r²SCAN run on Ba2Ni2Cl (P-6m2, No. 187) finished: formation energy = -0.87 eV per atom
PBE run on Zr5Sn3Ge (P6_3/mcm, No. 193) finished: magnetic moment = 0.00 μB per atom
PBE run on sodium dichromate (P-31m, No. 162) finished: calculated least direct gap = 2.58 eV
r2SCAN+rVV10 run on RbAg2NbS4 (C2/m, No. 12) finished: volume = 25.7 Å³ per atom
r²SCAN run on Li2AgBiO4 (P2/m, No. 10) finished: energy above competing phases = 34 meV/atom
HSEsol run on K2CdSnS4 (I-42m, No. 121) finished: calculated band gap = 3.29 eV; vs experiment: K2CdSnS4 (monoclinic): band gap = 2.2 eV
PBE run on calcium nitride hydride (Fd-3m, No. 227) finished: calculated band gap = 1.65 eV
r2SCAN+rVV10 run on ThTiI6 (R-3, No. 148) (remark: the magnetic order is undecided) finished: largest atomic moment = 1.64 μB, magnetisation = 0.07 T, lead of parallel spins over the best other order = 1 meV per magnetic atom